Simulation summary

Task: estimate the r2SCAN+U result for NiV2O6 (C2/c) (remark: without scattering by spins).
Answer: a-axis lattice thermal conductivity κ_lat at room temperature (r2SCAN+U, phonon BTE) 2.85 W m⁻¹ K⁻¹, b-axis lattice thermal conductivity κl at room temperature from Boltzmann transport theory at the r²SCAN+U level 3.06 W m⁻¹ K⁻¹, phonon thermal conductivity in the c direction at room temperature from the BTE with r2SCAN+U force constants 4.55 W m⁻¹ K⁻¹, largest eigenvalue of κ_lat (r2SCAN+U, phonon BTE, T = 300 K) 4.56 W m⁻¹ K⁻¹ and κl,avg (300 K, isotopically pure, BTE, r²SCAN+U) 3.38 W m⁻¹ K⁻¹

Task: estimate the r2SCAN+rVV10 result for monoclinic Ca2 Ge1 Pb1 Te4 (Cm).
Answer: K0 38 GPa